CsPdCl3 [Pm-3m, cubic] by r2SCAN+rVV10 -> ρ 4.67 g/cc, cohesive energy (E_coh) 3.26 eV atom⁻¹
TaAs [P-6m2] by r²SCAN -> ρ 12.24 g/cc, E_hull (compound itself excluded from the hull) -54 meV/atom, cohesive energy (E_coh) 6.05 eV atom⁻¹, D(E_F) 0.14 per eV per atom